NaMg2InSe4(100) (space group I-42m), 9.4 Å film by BEEF-vdW (remark: doubtful: it includes the strain energy of another functional's geometry) -> surface energy σ 0.6 J/m^2
Pt2CuS4 (space group P2/m), Cd substituting for Cu, 1 in 4 by rev-vdW-DF2 (remark: doubtful: it includes the strain energy of another functional's geometry) -> substitutional energy 0.3 eV